Calculated properties

Pt/ZnSe(3 ML)/Ge(110) | PBEsol | log10 of the density of states at midgap 13.37 per eV and cm² | separation work 0.926 J/m^2
gold on (110)-oriented GaAs capped with 2 atomic layers of silicon | PBEsol | log10 of the density of states at midgap 13.86 per eV and cm² | separation work 2.49 J/m^2